Calculated properties

At the N12-SX level, Zn₃STeSe (space group Cc) (remark: doubtful: it includes the strain energy of another functional's geometry) shows an E_mix (ref. Zn₃SSe₂ and Zn₃STe₂, both Cc) of 9.757 meV atom⁻¹.